First-principles data

LDA on rescaled PBEsol geometries gives a kink in the [011]-oriented step on the (100) surface of Ni in Fm-3m (modeled as a stepped and kinked (11 -2 1) surface, not reconstructed, inter-kink distance = 7.3 Å, terrace width = 9.0 Å) (remark: the same calculation in r2SCAN+rVV10 missed its lab check) an average thermal kink spacing estimated at 25 °C for non-interacting kinks of 350 nm and an average thermal kink spacing estimated at 200 °C for non-interacting kinks of 19 nm.

HSE06 gives an Al vacancy near the interface of SiO2 on the polar faces of Al0.25Ga0.75N (1.4 Å into the Al0.25Ga0.75N from interface 2 (N-face (000-1) Al0.25Ga0.75N against SiO2), site bonded to 4 N) (remark: one site in one model; the defect moves or rebonds away from this site; includes a wider rearrangement of the stack; this method missed its lab check) an energy of the +1/0 transition level relative to the valence-band edge of Al0.25Ga0.75N of 1.87 eV, an energy from the +1/0 defect transition level up to the Al0.25Ga0.75N CBM of 1.85 eV, a thermodynamic transition level ε(+1/0) relative to the valence band maximum of amorphous SiO2 of 2.76 eV, an EC − Et (+1/0, a-SiO2) of 4.72 eV, an energy of the 0/-1 transition level relative to the valence-band edge of Al0.25Ga0.75N of 1.89 eV and an energy from the 0/-1 defect transition level up to the Al0.25Ga0.75N CBM of 1.83 eV.

rev-vdW-DF2 gives the surface step Al(CH3)2* + Ti(CH3)Cl3* → Al(CH3)2Cl* + Ti(CH3)Cl2* on the aluminum-terminated (110) face of Al3Ti (remark: further bonds break past the saddle) a transition-state Ti–Cl bond length for the bond being broken of 3.35 angstrom, an Al-Cl bond length in the transition state (forming bond) of 2.38 angstrom, a modulus of the imaginary harmonic frequency of the transition structure on a rigid slab of 34 1/cm, a net charge on the adsorbate at the saddle point (Bader partitioning) of -2.06 e and a zero-point energy correction to the forward activation energy of 0.00 eV.

RPBE on r2SCAN+rVV10 geometries predicts that a shorted capacitor of polar (Pca21) Hf0.5Zr0.5O2 (001) between Ta-ended TaN(111) electrodes (8 cation planes thick, ordered alloy, rock-salt TaN strained to fit the film, abrupt single-domain model, polarization counted from cubic fluorite, with 1/2 F added for each outermost cation at its top interface, polarized away from the top interface) (remark: not checked against measurements; an electrode reconstructed) has a normal component of the electric field within the film (negative if directed against the polarisation) of 2.4 MV/cm.

r2SCAN predicts that an O atom (bonded to 2 Ga and 1 Zn; 2.55 Å from the defect) at an O vacancy holding two H (charge 0; as two H on metals; the missing O was bonded to 2 Ga and 1 Zn; nearest metals Zn at 1.7 Å, Ga at 1.9 Å, Ga at 2.1 Å, Ga at 3.1 Å and Zn at 3.3 Å) in amorphous In-Ga-Zn oxide (In:Ga:Zn = 1:2:1) (remark: such values missed their lab check; a learned potential made the glass) has a C_Q(¹⁷O) of 6.08 MHz and an EFG tensor asymmetry of 0.30.

r2SCAN gives an O atom (bonded to 3 In and 1 Ga; 3.08 Å from the defect) at an O vacancy holding two H (charge 0; as two H on metals; the missing O was bonded to 3 In and 1 Ga; nearest metals Ga at 2.1 Å, In at 2.2 Å, In at 2.2 Å, In at 2.3 Å and In at 3.6 Å) in amorphous InGaO_x (In/Ga = 3/1) (remark: such values missed their lab check; a learned potential made the glass) a C_Q(¹⁷O) of 2.67 MHz and an EFG tensor asymmetry of 0.52.

HISS predicts that a vacant Ti site (Va_Ti) in tetragonal TiSrO3 (spin magnetic moments of 1 and 0 μB in charge states -3 and -4, respectively) (remark: one charge is never the lowest (negative U); depends on the cell's size; may include a distortion of the host itself; such values missed their lab check) has an effective vibrational energy ħΩ of the charge -3 state along the -3/-4 configuration coordinate of 32 meV, an E_rel (q = -4, from the q = -3 geometry) of 1.90 eV, an electron–phonon coupling strength (Huang–Rhys factor) in charge state -4, from the geometry of charge state -3 of 50, an effective vibrational energy ħΩ of the charge -4 state along the -3/-4 configuration coordinate of 34 meV and an emission FWHM at 0 K for electron capture in charge state -3 of 0.65 eV.

LAK on r2SCAN geometries gives an O atom (bonded to 3 In and 1 Ga; to 4 In and 1 Ga without the defect; 3.05 Å from the defect) at interstitial H (charge +1; as a hydroxyl; nearest metals Zn at 2.3 Å, Ga at 2.5 Å, In at 2.6 Å, In at 3.4 Å and In at 3.4 Å) in non-crystalline In–Ga–Zn oxide with [In]:[Ga]:[Zn] = 4:1:1 (remark: such values missed their lab check; a learned potential made the glass; includes a lasting rearrangement of the glass) a C_Q(¹⁷O) of 2.51 MHz.

HSE06 gives Sb incorporated on the Cd sublattice (Sb_Cd) in CdTe (spin magnetic moments of 0 and 1 μB in charge states +1 and 0, respectively) (remark: one vibration describes it poorly; from an extrapolated curve; such barriers missed their lab check, and real ones can be far lower) an electron capture barrier from Marcus theory (initial charge state +1) of 0.12 eV.

rev-vdW-DF2 gives the reaction Hf(CH3O)(MeCp)2(NH)* → Hf(MeCp)2(NH)* + CH3O* on Hf/N-terminated HfN(100) (remark: this method puts whole depositions too far uphill; an adsorbate's ring lies on the surface, and has nearly left its metal) a reaction energy at infinite separation of the adsorbed species of -0.28 eV.

LAK on r2SCAN geometries predicts that an O atom (bonded to 1 In, 1 Ga and 1 Zn; 3.22 Å from the defect) at an O vacancy holding one H (charge -1; as H on metal; the missing O was bonded to 4 In; nearest metals In at 2.1 Å, In at 2.1 Å, In at 2.5 Å, In at 2.6 Å and In at 2.8 Å) in non-crystalline In–Ga–Zn oxide with [In]:[Ga]:[Zn] = 3:1:1 (remark: such values missed their lab check; a learned potential made the glass; it may ionize in a larger cell; metals trap two of the electrons, and in HSE06 such forms are almost never as stable as charge +1) has a C_Q(¹⁷O) of 4.34 MHz.

HSE06 ΔSCF on r2SCAN geometries gives the O atom (of those within 4 Å) whose 1s level changes most at an O vacancy holding two H (charge 0) in non-crystalline In–Ga–Zn oxide with [In]:[Ga]:[Zn] = 1:4:1 (remark: not checked against measurements; a learned potential made the glass; some sites include a lasting rearrangement of the glass) an average O 1s binding energy shift of 8 sites with respect to the O average in the defect-free film of 0.13 eV, a ΔBE(O 1s) relative to the O mean in the defect-free film (min of 8 sites) of -0.76 eV, an O 1s core-level binding energy shift relative to the O average in the defect-free film (maximum over 8 sites) of 0.92 eV and an O 1s XPS BE shift variability between sites (1 SD, n = 8) of 0.57 eV.